RhMg2Ge in P6_3/mmc by DFT (r2SCAN) -> imaginary dielectric function ε_2 (interband only) at 3 eV 8.8, imaginary dielectric function ε_2 (interband only) at 5 eV 7.5
HfRh4Zn2Si in P4/mmm by DFT (r2SCAN) -> mean atomic volume 14 Å³/atom